Simulation summary

Crystal & Space group & Functional & Vibrational free energy (50 K) [meV/atom] & Vibrational free energy (100 K) [meV/atom] & Vibrational free energy (200 K) [meV/atom] & Vibrational free energy (298 K) [meV/atom] & Vibrational free energy (600 K) [meV/atom] & Vibrational free energy (1000 K) [meV/atom] \\
\hline
Zn$_2$Mn$_3$O$_8$ (zinc manganese oxide) & P6$_3$mc & r²SCAN+U & 75 & 74 & 68 & 55 & -18 & -169 \\
Tb$_3$FeGaS$_7$ (terbium iron gallium sulfide) & P6$_3$ & r2SCAN & 36 & 32 & 14 & -13 & -141 & -368 \\
CaSeO$_4$·2H$_2$O & C2/c & r²SCAN+rVV10 & 151 & 149 & 141 & 127 & 54 & -88 \\
AgBiSe$_3$ (silver bismuth selenide) & Cmcm & r²SCAN+rVV10 & 16 & 7 & -25 & -70 & -250 & -549 \\
beta-zirconium nitride bromide & - & r²SCAN+rVV10 & 55 & 52 & 39 & 18 & -86 & -280 \\
Zn3CrN4 & Pmn21 & r2SCAN & 72 & 70 & 61 & 45 & -38 & -204 \\
BaMg$_5$Si$_3$ (barium magnesium silicide) & Cmcm & r2SCAN & 37 & 34 & 18 & -8 & -129 & -349 \\
Mg$_3$RuO$_6$ (magnesium ruthenium oxide) & R$\bar{3}$ & r2SCAN & 69 & 68 & 61 & 47 & -32 & -192 \\
CsCu$_3$S$_2$ (cesium copper sulfide) & P$\bar{3}$m1 & r²SCAN+rVV10 & 30 & 23 & -1 & -37 & -187 & -446 \\
Gd$_2$CBr & P6$_3$/mmc & r2SCAN & 33 & 28 & 8 & -23 & -159 & -399 \\
anti-CdCl2-type Cs2O & R-3m & r²SCAN+rVV10 & 19 & 10 & -22 & -66 & -243 & -538 \\
Na$_2$S·5H$_2$O & Cmcm & r²SCAN+rVV10 & 194 & 192 & 185 & 172 & 106 & -22 \\
RbHB2P2O9 & P21/c & r2SCAN & 118 & 117 & 109 & 97 & 34 & -98 \\
ordered TiGe$_{0.25}$Si$_{1.75}$ & P$\bar{1}$ & r2SCAN & 52 & 51 & 42 & 25 & -68 & -248 \\
RhPTe & P2$_1$3 & r2SCAN & 41 & 39 & 26 & 3 & -109 & -317 \\
copper(I) sulfate & C2/c & r2SCAN & 78 & 75 & 61 & 41 & -55 & -236 \\